First-principles data

Within transition-state theory on rev-vdW-DF2//r2SCAN+rVV10, the reaction O-H* + (O)2TaCl3* → (O)3TaCl2* + HCl (later ligand exchange; following O-H* + TaCl5 → O-TaCl4* + HCl and then O-H* + O-TaCl4* → (O)2TaCl3* + HCl; the grafted Ta is bonded to two O of the surface) on amorphous SiO2 with an areal OH density of 4.1 groups/nm² (1.45 nm² slab cell) (remark: r2SCAN+rVV10 missed its lab check on barriers; may be largely strain; one patch of a glass that a learned potential made) is found to have a log10 of the rate constant of crossing the barrier in s⁻¹ (100 °C) of -0.3, a log10 of the rate constant of crossing the barrier in s⁻¹ (200 °C) of 2.3, a log10 of the rate constant of crossing the barrier in s⁻¹ (300 °C) of 4.0 and a log10 of the rate constant of crossing the barrier in s⁻¹ (400 °C) of 5.3.
Within transition-state theory on ωB97M-V//r2SCAN+rVV10, the etch step (*Si)SiCl3 → *SiCl + SiCl2(g) (SiCl2 leaving; once the site has reacted with 2 Cl2) on Si(100)-(2×1) slab fully Cl-capped at the dimers, one Cl per dimer atom (lateral cell area of 1.18 nm²) (remark: r2SCAN+rVV10 missed its lab check on barriers; includes the strain of a crowded layer) is found to have a log10 of the rate constant of crossing the barrier in s⁻¹ (25 °C) of -2.7, a log10 of the rate constant of crossing the barrier in s⁻¹ (250 °C) of 4.0 and a log10 of the rate constant of crossing the barrier in s⁻¹ (600 °C) of 7.6.
The reaction SbH3(g) → SbH2* + H* (dissociative adsorption; SbH2 goes to the Si atom and H to the Ge atom) at the two atoms of one dimer (bare Si and bare Ge) on clean Si(001)-2×1 (2.36 nm² cell) was studied in transition-state theory on RPBE//r2SCAN+rVV10 (remark: r2SCAN+rVV10 missed its lab check on barriers; a lower path may exist), where its log10 of the rate constant of crossing the barrier in s⁻¹ (from the adsorbed state, 800 °C) equals 9.7 and its log10 of the rate constant of crossing the barrier in s⁻¹ (from the adsorbed state, 1000 °C) equals 10.2.
Within transition-state theory on HSE06-D3(BJ)//r2SCAN+rVV10 with a ωB97M-V cluster correction, the etch step (*N)2(*NH)SiCl + HF(g) + H2O(g) → (*N)2(*NH)SiF + HCl(g) + H2O(g) (HF replacing Cl, with H2O as the proton's relay) on β-phase Si3N4 (0001) surface functionalized with NH2 at 6.0 groups/nm² and NH at 6.0 groups/nm² (periodic slab with a lateral area of 1.50 nm²) (remark: r2SCAN+rVV10 missed its lab check on barriers) is found to have a log10 of the rate constant of crossing the barrier in s⁻¹ (from the adsorbed state, 25 °C) of -16.5, a log10 of the rate constant of crossing the barrier in s⁻¹ (from the adsorbed state, 250 °C) of -3.8 and a log10 of the rate constant of crossing the barrier in s⁻¹ (from the adsorbed state, 600 °C) of 3.0.